Computed values

Q: What does r2SCAN (VASP) give for Al on Ga's site at the coherent twin boundary on (111) in GaAs (F-43m) (a rotation twin, charge 0) (remark: not checked against measurements; no larger than its uncertainty)?
A: The change in the fault energy per 1% of sites (of the Ga sites, estimated for a dilute random solution) is -0.1 mJ/m².

Task: estimate the r²SCAN result for the 14 O atoms (those within 4 Å of the defect) at an O vacancy holding one H (charge +1; as H on metal; the missing O was bonded to 3 Ga; nearest metals Ga at 1.9 Å, Ga at 2.3 Å, Ga at 2.3 Å, Zn at 2.5 Å and Ga at 3.4 Å) in amorphous In-Ga-Zn oxide (In:Ga:Zn = 1:2:1) (remark: not checked against measurements; a learned potential made the glass; without the cell's charged background, about 0.2 eV higher per unit of positive charge).
Answer: mean O 1s ΔBE (initial state, same atoms, defective minus defect-free) 0.09 eV

Task: estimate the r2SCAN with semicore states result for an O atom (bonded to 3 Ga at 1.86 to 1.95 Å) in amorphous form of Ga2O3 (pristine structure from quench run 3) (remark: such values missed their lab check; a learned potential made the glass).
Answer: C_Q(¹⁷O) 4.99 MHz

Q: What does RPBE//rev-vdW-DF2 give for the elementary step CHCHCHC* → CHCHC* + CH* on θ-CuAl2(001) with Al termination (remark: not checked against measurements)?
A: The surface reaction energy ΔE, each adsorbate in its own cell is -0.51 eV.

Q: What does r2SCAN-D4/SMD//B3LYP-D4 give for the aqueous cleavage of the Si-O bond of Si(OSi(OH)3)2F-OSi(OH)3 (a cluster model of SiO2) by H3PO4 (plus 3 explicit H2O, etchant conc. 1 M, proceeding associatively) (remark: this method missed its lab check)?
A: The relative Gibbs energy of the pre-reactive complex (25 °C, separated reactants as zero) is -14.2 kJ mol⁻¹, the Gibbs free energy change at 25 °C from the separated reactants to transition state 1 (Si-O bond-forming step) is 37.3 kJ mol⁻¹, the Gibbs energy of the addition intermediate at 25 °C measured from the isolated reactants is 34.6 kJ mol⁻¹, the free-energy change from the separated reactants to the second transition state (Si–O bond scission accompanied by hydrogen transfer) at 25 °C is 56.0 kJ mol⁻¹ and the Gibbs free energy of the product complex relative to the separated reactants at 25 °C is 10.5 kJ mol⁻¹.

Task: estimate the GGA-PBEsol result for gallium-doped Hf0.5Zr0.5O2 in the polar Pca2_1 phase, Ga on 6.25% of cation sites with compensating V_O on 1.56% of O sites ((111) thin film, in-plane biaxial strain 0%, one Hf15Zr15Ga2O63 quasirandom supercell, homogeneous ferroelectric switching along the Pbcm path in which O²⁻ penetrates the cation planes) (remark: the same calculation in r2SCAN+rVV10 missed its lab check; real films switch at far lower fields).
Answer: theoretical intrinsic coercivity from the steepest slope of the polarization-reversal path, forward 16.3 MV/cm and backward intrinsic coercive field (maximum-slope estimate from the switching path) 15.9 MV/cm

Q: What does B2GP-PLYP-D3(BJ)//ωB97X-D3(BJ) give for dissociative electron ionisation of an isolated V(O)H2 molecule giving neutral VH2, O⁺ and 2 outgoing electrons (remark: not checked against measurements)?
A: The thermochemical onset at 0 K is 20.27 eV.

Task: estimate the HSE06-D3(BJ)//r2SCAN+rVV10 with a CCSD(T) cluster correction result for the etch step (*O)3SiF + HF(g) + iPrOH(g) → (*O)2SiF2 + *OH + CH3(CH(CH3)(OH))(g) (HF breaking the Si-O back bond, with iPrOH as the proton's relay) on hydroxylated (101) face of α-cristobalite (SiO2) bearing 4.9 Q³ silanols per nm² (simulation cell of 1.63 nm²) (remark: r2SCAN+rVV10 missed its lab check on barriers; a better way to the gas may need less; a higher saddle may lie on the way; a lower path may exist).
Answer: overall activation energy (maximum energy rise from any state to any later state, desorption included) 1.59 eV